Calculated properties

Calculations on the etch step (*Ge)2(*SiH)SiF + HF(g) + H2O(g) → (*Ge)(*SiH)SiF2 + *GeH + H2O(g) (HF breaking the Si-Ge back bond, with H2O as the proton's relay; Ge in place of two of the site's Si neighbours) on Si(100)-(2×1), with one H on each dimer atom (1.18 nm² cell) with HSE06-D3(BJ)//r2SCAN+rVV10 (remark: not checked against measurements) yield an E_coads of both molecules before reaction (negative if bound) of -0.78 eV, a ΔE (separated reactants → separated products) of -0.53 eV, a reaction energy with products still adsorbed, relative to the separated reactants of -0.84 eV and a ΔE_des of the gaseous product of 0.31 eV.
Calculations on the etch step (*Si)SiF3 + HF(g) + H2O(g) → *SiH + H2O(g) + SiF4(g) (HF breaking the last Si-Si back bond, with H2O as the proton's relay; once the site has reacted with 2 HF) on (100)-(2×1) Si0.5Ge0.5 with one H on each dimer atom (site with one Si initially bonded to three F (1.58, 1.59, 1.59 Å) and one Si (2.33 Å), cell area 1.22 nm²) with ωB97M-V//r2SCAN+rVV10 (remark: not checked against measurements; one random arrangement of the alloy) yield an E_coads of both molecules before reaction (negative if bound) of -0.72 eV, a ΔE (separated reactants → separated products) of -1.50 eV, a reaction energy with products still adsorbed, relative to the separated reactants of -2.06 eV and an E_des,total (both gaseous products) of 0.56 eV.
Calculations on the etch step (*NH)(*O)2SiF + HF(g) + H2O(g) → (*O)2SiF2···*NH2 + H2O(g) (HF adding across the Si-N back bond, with H2O as the proton's relay; NH in place of one of the site's O neighbours) on α-cristobalite SiO2(101) with 4.9 single Si-OH groups per nm² (1.63 nm² supercell) with r2SCAN+rVV10 (remark: not checked against measurements) yield an E_coads of both molecules before reaction (negative if bound) of -1.28 eV, a ΔE (separated reactants → separated products) of -0.61 eV, a reaction energy with products still adsorbed, relative to the separated reactants of -1.13 eV and a ΔE_des of the gaseous product of 0.53 eV.
With r2SCAN+rVV10, we obtain for the etch step (*N)2SiF2 + HF(g) + H2O(g) → (*N)SiF3 + *NH + H2O(g) (HF breaking the Si-N back bond, with H2O as the proton's relay; once the site has reacted with 1 HF) on amorphous Si3N4 surface terminated with 4.3 NH2 and 4.3 NH per nm² (at the Si atom initially bonded to two F (1.59, 1.61 Å) and two N (1.73, 1.75 Å), 1.73 Å bond cleaved, 1.16 nm² surface cell) (remark: not checked against measurements; one patch of a glass that a learned potential made; one site of one small amorphous model; the surface is metastable, as it has a lower form) an E_coads (both molecules before reaction, negative when bound) of -1.15 eV and a reaction energy E_rxn (separated reactants to separated products, best of the sites sampled) of -1.44 eV.
With r2SCAN+rVV10, we obtain for the etch step (*Ge)(*GeH)2GeH + HF(g) + NH3(g) → (*Ge)(*GeH)2GeF + H2(g) + NH3(g) (HF replacing H, with NH3 as the proton's relay) on Ge(110) surface with each topmost Ge atom bonded to one H atom (cell area 1.36 nm²) (remark: not checked against measurements) an E_coads (both molecules before reaction, negative when bound) of -0.90 eV, a ΔE_rxn with reactants and products at infinite separation of -0.42 eV, a relative energy of the adsorbed product state (separated reactants = 0) of -0.74 eV and an E(both gaseous products desorbed) − E(both adsorbed) of 0.33 eV.